{"compound": "clean CoSi2(111) with the surface stacking sequence Si/Co/Si", "system": "surface Co atom (bonded to 7 Si, and to Ta of the adsorbate; 0.4 Å below the adsorbate-free surface's top heavy atom) beside intact adsorbed TaF5, at a coverage of 0.91/nm²", "method": "RPBE ΔSCF on r2SCAN+rVV10 geometries", "remark": "its lab check passed, but had no case like this; partly dissociated, with a bond stretched by over 18%", "Co 2p3/2 relative binding energy (substrate line set to zero) [eV]": 0.35}
{"compound": "bare Co(0001) slab", "system": "Co atom (in C11H10Co2O5; bonded to 5 C, and to 2 Co of the surface) of the adsorbed product of the step CCTBA → CO* + C11H10Co2O5* (CCTBA dissociates at its Co-C bond), at a coverage of 1.19/nm²", "method": "RPBE ΔSCF on r2SCAN+rVV10 geometries", "remark": "its lab check passed, but had no case like this; the product may have lower forms; less sure for a transition metal in a compound", "Co 2p3/2 relative binding energy (substrate line set to zero) [eV]": 0.82}
{"compound": "bare Pnma-NiSi(010) (shortest cell edge along b)", "system": "Co atom (bonded to 4 C and Co) of intact adsorbed dicobalt hexacarbonyl tert-butylacetylene, at a coverage of 0.44/nm²", "method": "r2SCAN ΔSCF on r2SCAN+rVV10 geometries", "remark": "not checked against measurements; the thin slab distorts; the surface is metastable, as it has a lower form; partly dissociated, with a bond stretched by over 18%; a bond of the surface opens; less sure for a transition metal in a compound", "core-level Co 2p3/2 binding-energy shift (relative to Co bonded to 5 C and Co in gaseous CCTBA, after adding the adsorbate-free surface's work function) [eV]": -2.39, "initial-state part of the Co 2p3/2 shift (relative to Co bonded to 5 C and Co in gaseous CCTBA, after adding the adsorbate-free surface's work function) [eV]": -0.24, "final-state (screening) part of the Co 2p3/2 shift (relative to Co bonded to 5 C and Co in gaseous CCTBA, after adding the adsorbate-free surface's work function) [eV]": -2.15}
{"compound": "Ir(111), with a quarter layer of O in fcc hollows (2×2)", "system": "Co atom (bonded to 5 C and Co) of intact adsorbed dicobalt hexacarbonyl tert-butylacetylene, coverage 0.98 per nm²", "method": "RPBE ΔSCF on r2SCAN+rVV10 geometries", "remark": "not checked against measurements; at best metastable, as a reacted form is lower; less sure for a transition metal in a compound", "core-level Co 2p3/2 binding-energy shift (relative to Co bonded to 5 C and Co in gaseous CCTBA, after adding the adsorbate-free surface's work function) [eV]": -1.78}